First-principles data

Formula, Space group, Case, Method, Frequency at 50% cumulative lattice thermal conductivity for 100 nm grains [cm^-1], Frequency at 90% cumulative lattice thermal conductivity for 100 nm grains [cm^-1]
Bi2NiGaO6, R3, at 300 K, r2SCAN+U, 54, 189
Ca2LaRuO6, P-1, for T = 600 K, DFT-r2SCAN, 61, 263
CdGeAsP, I212121, for T = 600 K, DFT-r2SCAN, 45, 122
HfFeRhAl, F-43m, for T = 600 K, DFT-r2SCAN, 86, 148
La3O4Br, Cmcm, for T = 600 K, DFT-r2SCAN, 82, 295
defect chalcopyrite CdAl2Se4, I-4, for T = 300 K, r2SCAN+rVV10, 42, 108
Sr5CaTe6, C2/m, at 300 K, r2SCAN+rVV10, 61, 93
Cu4TiTe4, I-42m, for T = 600 K, DFT-r2SCAN, 36, 69
CaGe(PO4)2, C2/c, for T = 300 K, DFT-r2SCAN, 94, 311
EuPSe3, P21/c, for T = 300 K, r2SCAN+rVV10, 32, 81
Hf2NiRuSb2, I-42d, for T = 300 K, DFT-r2SCAN, 78, 155
Ag2BeSiSe4, I-4, at 300 K, DFT-r2SCAN, 39, 139
Ba5Pt2O9, P321, for T = 300 K, DFT-r2SCAN, 43, 163
Tb2S3, Pnma, for T = 600 K, DFT-r2SCAN, 62, 129
ZnInGaSe3S, P1, for T = 600 K, r2SCAN+rVV10, 43, 75
MgZn4O5, P3m1, for T = 600 K, DFT-r2SCAN, 108, 259
CaBi4O9, P2/c, for T = 300 K, DFT-r2SCAN, 42, 278
BaFe2O4, Cmc21, for T = 600 K, r2SCAN+U, 46, 201
AsSe2, C2, at 300 K, r2SCAN+rVV10, 37, 105
HfZr3S8, R-3m, for T = 300 K, r2SCAN+rVV10, 57, 152
CaAl2S4, Cccm, for T = 600 K, DFT-r2SCAN, 104, 371
BiMgO2F, P4mm, at 600 K, r2SCAN+rVV10, 66, 433
CsNbO3, P21/c, for T = 300 K, DFT-r2SCAN, 56, 447
Sr3TiGe2O9, P-3m1, for T = 300 K, DFT-r2SCAN, 140, 350
SmOF, Pnma, at 300 K, DFT-r2SCAN, 81, 313
La2CoCrO6, P21/c, at 300 K, r2SCAN+U, 79, 305
Ca4AsNTe, Cmcm, for T = 300 K, r2SCAN+rVV10, 79, 443
Ca3Mn2Si4O14, C2/c, for T = 300 K, r2SCAN+U, 77, 337
MgRuSbO6, P42nm, at 600 K, DFT-r2SCAN, 102, 254
NiVO3, P-1, for T = 300 K, r2SCAN+U, 115, 264
Ba3Mn2V4O14F2, C2/m, for T = 300 K, r2SCAN+U, 55, 327
ZnBeSe2, Pmn21, at 300 K, DFT-r2SCAN, 72, 162